Calculated properties

When Ti$_{5}$V$_{3}$C$_{4}$ in Cm, #8 is calculated with revTPSS, the density of states within about 0.4 eV of the Fermi energy is 0.735 states/eV per atom.
When a S atom occupying a N lattice site (site 3 of 3) in Ti$_{2}$HfCN$_{2}$ in P$\bar{3}$m1, #164 (1 of 16 replaced) is calculated with HISS, the density of states within about 0.4 eV of the Fermi energy is 0.262 states/eV per atom.